| formula | symmetry | system | functional | density of states within about 0.4 eV of the Fermi level [states/eV per atom] |
|---|---|---|---|---|
| LaMg4Si3 | P4/mmm | neutral Si vacancy (8-fold site), 32-atom cell | DFT (PBEsol) | 0.333 |